Simulation summary

According to GGA-PBE, SnTiBa2O6 (Fm-3m) (biaxially strained by +2.25% in the (110) plane, cell otherwise fixed) has a lowest ω_opt(Γ) (< 0 if imaginary) of 99.61 1/cm, a direction-averaged optical dielectric constant of 5.470 and an isotropically averaged refractive index n(λ → ∞) of 2.339.
According to GGA-PBE, GeWO5 (I4mm) (at a pressure of 4 GPa) (remark: doubtful) has a reciprocal of the direction-averaged inverse hole effective mass of 1.465 m_0.
At the GGA-PBEsol level, Ti7TaSiC3 (Cm) (+1.5% shear strain between [001] and [010]) shows a D(E) averaged from about 0.4 eV below to about 0.4 eV above EF of 0.677 states/eV per atom, an E_strained − E_unstrained of 0.121 meV per atom and a shear stress of 0.183 GPa.
At the vdW-DF-cx level, ReWS4 (P-3m1) shows a cell volume per atom of 17.3 Å³/atom.
At the GGA-PBE level, Na5Ag3O4 (I4/mmm) shows a theoretical bandgap of 0.40 eV.
At the rev-vdW-DF2 level, MoSeTe (P-3m1) (biaxially strained by +1.5% in the (0001) plane) shows a cell volume per atom of 23.5 Å³/atom.
At the DFT-LDA level, AlInNSb (R3m) shows a ΔHf of -0.14 eV/atom.
According to GW (G0W0 from PBE), W2SeTe3 (P3m1) (remark: doubtful) has a theoretical bandgap of 1.02 eV.
According to GGA-PBE, Cd7SSe2Te4 (Cm) (-1.6% biaxial strain in the (001) plane) has a length of lattice vector a of 31.87 Å, a b of 4.456 Å, a c of 6.507 Å, a density of 5.453 g/cm^3, a nearest-neighbor distance averaged over all atoms of 2.697 Å and a shortest bond length from S to its first coordination sphere of 2.574 Å.
According to GGA-PBE, Fe3Mo3ZrSi6 (Cmm2) (at a pressure of 20 GPa) (remark: not the ground state) has a theoretical bandgap of 0.00 eV.
According to r²SCAN, Mg5S3Te2 (R3m) (remark: without LO-TO splitting) has a top zone-centre optical mode of 396 1/cm.
At the GGA-PBE level, SnSi2O6 (C222) (remark: doubtful) shows a reciprocal of the direction-averaged inverse hole effective mass of 1.987 m_0.